DFT results

formula, space group, system, functional, remark, result, observed
AgMnO2, C2/m, -, LDA, not the ground state, net magnetic moment μ 0.99 Bohr magnetons per atom, -
Au5Cu3Sn8, P-3m1, "neutral B interstitial (B_i), supercell of 48 atoms", PBEsol, -, DOS within ~0.4 eV of E_F 0.362 states/eV per atom, -
BrEuI, Pnma, "neutral I-site vacancy (V_I), supercell of 24 atoms", PBEsol, -, calculated widest band gap in the vicinity of the Fermi level 0.218 eV; calculated energy gap between occupied and unoccupied states 0.040 eV, -
HfSnSe2Te2, C2/m, "(100) surface, 12.4 Å film", WC, -, γ_surf 0.08 J m-2, -
La2Se3, P21/m, "neutral Se-site vacancy (V_Se) (4-fold site), Se-rich environment, 30 atoms per supercell", r2SCAN+D3(BJ), -, formation energy E_f 3.41 eV, -
ClH2O2Yb, P21/m, -, r2SCAN+D3(BJ), 4f levels left out, calculated VBM–CBM gap 5.32 eV, -
SbScTe, I4/mmm, "substitutional Cl on the Te site (Cl_Te), 1/10 substitution", PET-MAD-S 1.6 (machine-learned potential), -, substitution energy E_sub -0.98 eV, -
Hf2La6Sc, Immm, -, LAK, doubtful: it includes the strain energy of another functional's geometry, mixing energy relative to La2Sc and La2Hf in the Immm structure -4.093 meV/atom, -
Au2Cu2SnSb, I4mm, "(100) surface, 8.3 Å film", r2SCAN+D3(BJ)-ATM+SOC, -, γ_surf 1.01 J m-2, -
Au3BaBi3, P63/m, "(0001) surface, 7.2 Å thin film", PBEsol, -, average nearest-neighbour interatomic distance 2.874 angstrom; film thickness (nucleus to nucleus) 5.584 angstrom; minimum distance between any two atoms 2.785 angstrom, -
ordered LaNiGe0.5Si0.5, P-6m2, -, PBEsol, -, V/N 20.2 Å³/atom, -
AlAuCa, P4/nmm, "(100) surface, 19.3 Å thin film", PBEsol, -, γ_surf 1.02 J m-2, -
Fe3Ni, I4/mmm, "Cu substituting for Fe (site 1 of 2), 1 in 27", PBEsol, -, DOS within ~0.4 eV of E_F 1.269 states/eV per atom; spin polarisation in the vicinity of the Fermi level -12.24 %; total magnetic moment per cell 67.33 Bohr magnetons; maximum local spin moment 2.498 Bohr magnetons, -
CdSnSCl2, Cmcm, -, GW (G₀W₀@r2SCAN), -, calculated VBM–CBM gap 3.79 eV, CdSnSCl2 (orthorhombic): band gap = 2.87 eV
Mg3Sc9O2, P-3m1, "Zn substituting for Mg (site 1 of 2), 1 in 6", r2SCAN, -, DOS within ~0.4 eV of E_F 0.856 states/eV per atom, -
GaMgRu, I4mm, -, MS1, -, DOS within ~0.2 eV of E_F 0.427 states/eV per atom; avg. Fermi velocity v_F 4.548 10⁵ m/s, -